Within transition-state theory on HSE06-D3(BJ)//r²SCAN+rVV10, the reaction SiF4(g) → SiF3* + F* (dissociative adsorption; the two halves go to the two atoms of one dimer) at whichever two nearby dimer atoms give the lowest path (bare Si and bare Si) on clean Si(001)-2×1 (2.36 nm² cell) (remark: r2SCAN+rVV10 missed its lab check on barriers) is found to have a log10 of the rate constant of crossing the barrier in s⁻¹ (from the adsorbed state, 800 °C) of 9.4 and a log10 of the rate constant of crossing the barrier in s⁻¹ (from the adsorbed state, 1000 °C) of 9.7.

The reaction O-H* + O-Si(OEt)3* → (O)2Si(OEt)2* + EtOH (later ligand exchange; following O-H* + Si(OEt)4 → O-Si(OEt)3* + EtOH; the grafted Si is bonded to one O of the surface) on amorphous SiO2 with 4.1 OH per nm² (1.45 nm² cell) was studied in transition-state theory on rev-vdW-DF2//r²SCAN+rVV10 (remark: r2SCAN+rVV10 missed its lab check on barriers; one patch of a glass that a learned potential made), where its log10 of the rate constant of crossing the barrier in s⁻¹ (100 °C) equals -2.2, its log10 of the rate constant of crossing the barrier in s⁻¹ (200 °C) equals 0.7, its log10 of the rate constant of crossing the barrier in s⁻¹ (300 °C) equals 2.6 and its log10 of the rate constant of crossing the barrier in s⁻¹ (400 °C) equals 4.0.

The reaction CH3* + H* → CH4(g) (recombinative desorption) at two neighbouring rebonded atoms at a step's foot (Ge-CH3 and Ge-H) on otherwise H-covered Si(001)-2×1 with rebonded SB steps (4.73 nm² cell) was studied in transition-state theory on r²SCAN+rVV10 (remark: this method missed its lab check on barriers; a state with two lone dangling bonds may have a lower, spin-polarized form), where its log10 of the rate constant of crossing the barrier in s⁻¹ (400 °C) equals -4.8, its log10 of the rate constant of crossing the barrier in s⁻¹ (600 °C) equals -0.7, its log10 of the rate constant of crossing the barrier in s⁻¹ (800 °C) equals 1.9 and its log10 of the rate constant of crossing the barrier in s⁻¹ (1000 °C) equals 3.7.

Within transition-state theory on HSE06-D3(BJ)//r²SCAN+rVV10, the etch step (*Ge)2(*GeH)GeF + HF(g) + H2O(g) → (*Ge)2GeF2 + *GeH2 + H2O(g) (HF breaking the Ge-Ge dimer bond, with H2O as the proton's relay) on (100) germanium with a 2×1 dimer reconstruction and every dimer atom singly H-terminated (1.28 nm² surface cell) (remark: r2SCAN+rVV10 missed its lab check on barriers) is found to have a log10 of the rate constant of crossing the barrier in s⁻¹ (from the adsorbed state, 25 °C) of -10.0, a log10 of the rate constant of crossing the barrier in s⁻¹ (from the adsorbed state, 250 °C) of -0.8 and a log10 of the rate constant of crossing the barrier in s⁻¹ (from the adsorbed state, 600 °C) of 4.0.